Computed values

Formula, Symmetry, System, Method, Remark, Ionization potential (IP) [eV]
tetragonal In4GaAs5(100) surface, No. 82, 9.5 Å film, MS0, -, 4.71
orthorhombic SbPS4 (antimony thiophosphate), No. 20, "(110)-oriented surface, 10.9 Å film", HISS+SOC, "doubtful: the cells may differ in a second way, such as a distortion that only some of them made, so their differences needn't come from the stated change", 7.12
Bi2S2Se, -, "neutral selenium vacancy defect in a sheet, 35-atom cell", GGA-PBEsol, -, 5.55
rhombohedral KTlI2(11-20) surface, No. 166, 12.3 Å film, r²SCAN, -, 5.36
rhombohedral La2CoSi(11-20) surface, No. 160, 8.1 Å film, r²SCAN, -, 2.94
orthorhombic GaSF, No. 58, "two-dimensional crystal, 4 layers", rVV10, -, 8.35
tetragonal Sc2MoO6(001) surface, No. 136, 18.5 Å film, r²SCAN, -, 4.60
Pb2Sn2SeTe3, C2/m, "(010) surface, 4.4 Å film", r²SCAN+rVV10, -, 4.70
rhombohedral Sr2CuO2Br(11-20) surface, No. 166, 4.0 Å film, PBEsol+U+D3, -, 3.38
orthorhombic TiGeTe4, No. 36, "two-dimensional crystal, 1 layer", r²SCAN+D3(BJ), -, 4.78
monoclinic CsCdInP2(100) surface, No. 12, 13.7 Å film, r²SCAN+SOC, -, 3.70
monoclinic KAuBr3(100) surface, No. 12, 21.5 Å film, HISS, -, 6.46
hexagonal tripotassium bismuthide(0001) surface, No. 194, 16.3 Å film, r²SCAN+SOC, -, 2.14
CsKPdH2, I4mm, "(110) surface, 6.0 Å film", HSE, -, 3.18
InGaSe2, C2/m, "sheet, 1 layer", r²SCAN+D3(BJ), -, 6.04
cubic CaMnF6(001) surface, No. 225, 12.1 Å film, MS-B86bl, -, 8.33
orthorhombic BeHg2Te3(100) surface, No. 36, 19.6 Å film, GAM, -, 4.79
tetragonal FrInO2(110) surface, No. 122, 20.2 Å film, vdW-DF-cx, doubtful: the cell may not be fully relaxed, 4.46
Zr3S2Se4, -, "neutral antisite sulfur on the selenium sublattice (site 2 of 2) in a sheet, 27-atom cell", mBEEF, -, 6.45
ThOHCl, R-3m, "sheet, 1 layer", r²SCAN+D3(BJ), -, 8.26
rhombohedral NaHgF3(11-20) surface, No. 161, 5.9 Å film, GGA-PBEsol, -, 7.13
trigonal K2PbSnAs2(11-20) surface, No. 156, 8.4 Å film, TM, -, 3.28
orthorhombic AgBiSF2(100) surface, No. 63, 3.8 Å film, GGA-PBEsol, -, 6.33
monoclinic Ba2Ti3Se8(110) surface, No. 12, 13.2 Å film, GGA-PBEsol, -, 4.48
tetragonal BaMgBiF(100) surface, No. 129, 13.9 Å film, TM, -, 3.24
triclinic niobium trisulphide, -, "two-dimensional crystal, 1 layer", rev-vdW-DF2, -, 5.09
rhombohedral In3Ga2P2Sb3(11-20) surface, No. 160, 6.5 Å film, HISS+SOC, -, 5.35
rhombohedral In3Ga2As4Sb(11-20) surface, No. 160, 6.4 Å film, HSE, -, 5.28
trigonal BaNbRhO6(11-20) surface, No. 149, 10.5 Å film, GGA-PBEsol, "doubtful: the cells may be in different spin or electronic states, so their differences needn't come from the stated change", 5.86
orthorhombic Mg2HgZn2Te5(100) surface, No. 44, 8.9 Å film, r²SCAN, -, 5.62
LaHI2, -, "neutral H vacancy in a sheet, 64-atom cell", r²SCAN+D3(BJ)-ATM, -, 4.40
rhombohedral Ga2Al3P5(11-20) surface, No. 160, 5.8 Å film, HSE, -, 6.05